LuSi–Ge(001) interface by r2SCAN with HSE06 band edges -> electron barrier 0.35 eV, hole barrier 0.30 eV